Calculated properties

According to WC, GeSi$_2$ (space group P$\bar{3}$m1, trigonal) (+1% biaxial strain in the (0001) plane) has a total energy per atom referenced to zero strain of 2.571 meV/atom and an average in-plane stress (σ$_{xx}$ + σ$_{yy}$)/2 (tensile > 0) of 1.960 GPa.

According to PET-MAD-S 1.6 (machine-learned potential), Al$_2$GaInSb$_2$As$_2$ (space group Cm, monoclinic) (+2.4% uniaxial strain along [010]) has a total energy per atom referenced to zero strain of 3.561 meV/atom and a longitudinal stress in uniaxial tension (+) or compression (−) of 1.751 GPa.

According to PBEsol, Zn$_2$Mg$_2$S$_3$Te (space group Amm2, orthorhombic) (-3.6% uniaxial strain along [010], other dimensions held) has a total energy per atom referenced to zero strain of 9.463 meV/atom and a longitudinal stress in uniaxial tension (+) or compression (−) of -3.727 GPa.

According to LDA, ZnMgO$_2$ (space group P3m1, trigonal) (-1% biaxial strain in the (0001) plane) has a total energy per atom referenced to zero strain of 1.350 meV/atom and an average in-plane stress (σ$_{xx}$ + σ$_{yy}$)/2 (tensile > 0) of -1.936 GPa.

At the MACE-MPA-0 (machine-learned potential) level, L12 PtFe$_3$ (space group Pm$\bar{3}$m, cubic) (+3% biaxial strain in the (111) plane) shows a total energy per atom referenced to zero strain of 21.01 meV/atom and an average in-plane stress (σ$_{xx}$ + σ$_{yy}$)/2 (tensile > 0) of 8.130 GPa.

At the r²SCAN level, Ga4P3As (space group P3m1) (+1% biaxial strain in the (11-20) plane, other dimensions held) shows a total energy per atom referenced to zero strain of 2.667 meV/atom and an average in-plane stress (σ$_{xx}$ + σ$_{yy}$)/2 (tensile > 0) of 2.005 GPa.

According to MACE-MPA-0+D3(BJ) (machine-learned potential), Al2Ga2SbAs3 (space group Pmm2) (-0.75% biaxial strain in the (001) plane) has a total energy per atom referenced to zero strain of 0.691 meV/atom and an average in-plane stress (σ$_{xx}$ + σ$_{yy}$)/2 (tensile > 0) of -0.626 GPa.

At the r²SCAN level, ZnMgS$_2$ (space group P3m1, trigonal) (+2.4% biaxial strain in the (0001) plane, other dimensions held) shows a total energy per atom referenced to zero strain of 11.04 meV/atom and an average in-plane stress (σ$_{xx}$ + σ$_{yy}$)/2 (tensile > 0) of 3.411 GPa.

At the r²SCAN level, K3ZnF6 (space group P-1) (-1.5% biaxial strain in the (001) plane) shows a total energy per atom referenced to zero strain of 0.621 meV/atom and an average in-plane stress (σ$_{xx}$ + σ$_{yy}$)/2 (tensile > 0) of -0.476 GPa.

According to r²SCAN+D4, AlGa$_3$PAs$_3$ (space group P3m1, trigonal) (-1% biaxial strain in the (0001) plane) has a total energy per atom referenced to zero strain of 2.618 meV/atom and an average in-plane stress (σ$_{xx}$ + σ$_{yy}$)/2 (tensile > 0) of -1.953 GPa.

According to HISS, Bi$_2$SnZn (space group I$\bar{4}$2d, tetragonal) (-0.75% uniaxial strain along [001]) has a total energy per atom referenced to zero strain of 0.267 meV/atom and a longitudinal stress in uniaxial tension (+) or compression (−) of -0.325 GPa.

At the PBEsol level, MgCu2SiSe4 (space group Pmn21) (+6.75% shear strain between [010] and [100]) shows a total energy per atom referenced to zero strain of 6.633 meV/atom and a shear stress of 1.462 GPa.

According to r²SCAN, WZn$_3$N$_4$ (space group I$\bar{4}$2m, tetragonal) (-2% biaxial strain in the (100) plane) has a total energy per atom referenced to zero strain of 6.438 meV/atom and an average in-plane stress (σ$_{xx}$ + σ$_{yy}$)/2 (tensile > 0) of -4.228 GPa.

According to MACE-MPA-0 (machine-learned potential), Ga$_2$InN$_2$As (space group Imm2, orthorhombic) (+1.5% biaxial strain in the (001) plane, other dimensions held) (remark: doubtful: it relaxed to a cell whose proportions differ from the given one's by over 8%) has a total energy per atom referenced to zero strain of 3.826 meV/atom and an average in-plane stress (σ$_{xx}$ + σ$_{yy}$)/2 (tensile > 0) of 2.443 GPa.

According to r²SCAN, HgZn3STe3 (space group P3m1) (+2.4% biaxial strain in the (10-10) plane, other dimensions held) has a total energy per atom referenced to zero strain of 11.29 meV/atom and an average in-plane stress (σ$_{xx}$ + σ$_{yy}$)/2 (tensile > 0) of 2.537 GPa.

According to PET-OMat-S (machine-learned potential), wurtzite SiGe (space group P6$_3$mc, hexagonal) (+1.2% biaxial strain in the (0001) plane) has a total energy per atom referenced to zero strain of 3.503 meV/atom and an average in-plane stress (σ$_{xx}$ + σ$_{yy}$)/2 (tensile > 0) of 2.085 GPa.

At the PBEsol level, Sr2AlNbO6 (space group Fm-3m) (-1% biaxial strain in the (110) plane) shows a total energy per atom referenced to zero strain of 2.798 meV/atom and an average in-plane stress (σ$_{xx}$ + σ$_{yy}$)/2 (tensile > 0) of -3.894 GPa.

According to PBEsol, AgAlO2 (space group P63/mmc) (+2.25% shear strain between [11-20] and [0001]) has a total energy per atom referenced to zero strain of 0.341 meV/atom and a shear stress of 0.443 GPa.

According to r²SCAN, Al$_3$W$_3$Nb$_2$TaTi$_3$ (space group Imm2, orthorhombic) (+2% biaxial strain in the (001) plane) has a total energy per atom referenced to zero strain of 7.692 meV/atom and an average in-plane stress (σ$_{xx}$ + σ$_{yy}$)/2 (tensile > 0) of 3.921 GPa.

According to SevenNet-l3i5 (machine-learned potential), BiAgOTe (space group P4/nmm, tetragonal) (+2.25% shear strain between [001] and [110]) has a total energy per atom referenced to zero strain of 0.507 meV/atom and a shear stress of 0.329 GPa.

At the LDA level, Al$_3$P$_2$Sb (space group I$\bar{4}$m2, tetragonal) (+2% biaxial strain in the (001) plane, other dimensions held) shows a total energy per atom referenced to zero strain of 9.134 meV/atom and an average in-plane stress (σ$_{xx}$ + σ$_{yy}$)/2 (tensile > 0) of 3.194 GPa.

According to r²SCAN, Y6C3Se2S (space group C2/m) (+1.5% biaxial strain in the (001) plane) has a total energy per atom referenced to zero strain of 6.274 meV/atom and an average in-plane stress (σ$_{xx}$ + σ$_{yy}$)/2 (tensile > 0) of 3.316 GPa.

At the BEEF-vdW level, BaSrO4 (space group Cmmm) (+1% biaxial strain in the (100) plane) shows a total energy per atom referenced to zero strain of 0.905 meV/atom and an average in-plane stress (σ$_{xx}$ + σ$_{yy}$)/2 (tensile > 0) of 1.149 GPa.

At the Stillinger-Weber (force field) level, Zn$_2$HgCdS$_4$ (space group Cm, monoclinic) (+1.5% uniaxial strain along [010], other dimensions held) shows a total energy per atom referenced to zero strain of 2.014 meV/atom and a longitudinal stress in uniaxial tension (+) or compression (−) of 1.943 GPa.